DFT results

formula  symmetry  case  functional  result
Ge3 O4  -  slab model of the (010) surface, ~12 Å thick, outermost O replaced by S  HSE06 hybrid DFT  theoretical E_gap 1.65 eV
Al3 As6 B1 Ga2  Cm  -  optPBE-vdW  theoretical widest gap in the density of states around EF 0.582 eV; theoretical HOMO-LUMO gap 0.582 eV
Al1 Co1 Ni1 Ta1  F-43m  -  HSE06 hybrid DFT  electronic density of states near the Fermi level (within about 0.2 eV) 0.731 states/eV per atom; average Fermi velocity 3.092 10⁵ m/s
Cl4 Sr1 Zn1  I4_1/a  (001) slab, film thickness 3.6 Å  DFT (PBEsol)  theoretical E_gap 4.67 eV